| compound | case | method | result |
|---|---|---|---|
| complex between the products Ir(HCOO)F5 and HF of the gas-phase IrF6 + HCOOH protolysis | spin multiplicity 4 | ωB97X-D3(BJ) | r(Ir–F) of the scissile bond 3.59 Å; Mayer bond order of the reaction's scissile Ir–F bond 0.02; r(H–O) of the scissile bond 3.66 Å; Mayer bond order of the reaction's scissile H–O bond 0.00; Ir-O internuclear distance for the bond formed in going from reactants to products 2.06 Å; Ir-O Mayer bond order (bond formed by the reaction) 0.47 |
| product complex for the gas-phase ligand-exchange reaction IrF6 + Al(C2H5)3 → Ir(C2H5)F5 + Al(C2H5)2F | spin multiplicity 4 | ωB97X-D3(BJ) | r(Ir–F) of the scissile bond 3.95 Å; Mayer bond order of the reaction's scissile Ir–F bond 0.00; r(Al–C) of the scissile bond 4.78 Å; Mayer bond order of the reaction's scissile Al–C bond 0.00; Ir-C internuclear distance for the bond formed in going from reactants to products 2.04 Å; Ir-C Mayer bond order (bond formed by the reaction) 0.95 |
| activated complex through which IrF6 and Zn(C2H5)2 exchange ligands in the gas phase to form Ir(C2H5)F5 and Zn(C2H5)F | quartet path, step 2 of 2 | ωB97X-D3(BJ) | r(Ir–F) of the scissile bond 2.33 Å; Mayer bond order of the reaction's scissile Ir–F bond 0.20; r(Zn–C) of the scissile bond 4.42 Å; Mayer bond order of the reaction's scissile Zn–C bond 0.00; Ir-C internuclear distance for the bond formed in going from reactants to products 2.81 Å; Ir-C Mayer bond order (bond formed by the reaction) 0.38 |